DFT results

Within HSE06, a neutral Ru-on-Sn antisite defect (RuSn) in ordered RuGe0.5Sn0.5 (#123) (32-atom cell) is found to have an average DOS within approximately ±0.4 eV of the Fermi level of 0.272 states/eV per atom.